Computed values

With DFT (r2SCAN), we obtain for Be(N$_3$)$_2$ (I$\bar{4}$2d) a total magnetic moment per atom of 0.00 μB per atom.

Calculations on Zr$_2$V$_3$Fe (P6$_3$/mmc) with DFT (r2SCAN) yield an E$_{form}$ of -0.05 eV per atom.

Calculations on LaCu$_4$Mn$_3$O$_{12}$ (Im$\bar{3}$) with DFT (r2SCAN) yield a total magnetic moment per atom of 0.00 μB per atom.

Experimentally, OsSbS (P21/c) has a density of 10.35 g/cm³ (arsenopyrite type, 298 K, X-ray density). Calculations on OsSbS (P2$_1$/c) with DFT-PBE yield a ρ$_{calc}$ of 10.04 g/cm3, a ΔE vs. competing phases of -58 meV/atom and an atomisation energy per atom of 4.96 eV per atom.

With DFT (r2SCAN), we obtain for Ta$_3$W$_2$ (I4/mmm) an E$_{form}$ of -0.09 eV per atom.

Calculations on CsLiAuSCl (Pnma) with DFT (r2SCAN) yield an E$_{form}$ of -1.33 eV per atom.

With spin-polarised G0W0@HSE06, we obtain for CsCrS$_2$ (R$\bar{3}$m) (start: HSE06) a height of the lowest empty d state above the conduction band bottom from one-shot GW on top of HSE06 of 0.00 eV.

Calculations on TiTa$_4$C$_5$ (C2/m) with r2SCAN+rVV10 yield a total magnetic moment per atom of 0.00 μB per atom.